Q: What does MACE-MPA-0 (machine-learned potential) give for monoclinic Cu2NiAg3Al2 (Pm, #6)?
A: The energy of mixing from Cu3Ag3Al2 and Ni3Ag3Al2 in the Pmm2 structure is -3.954 meV/atom.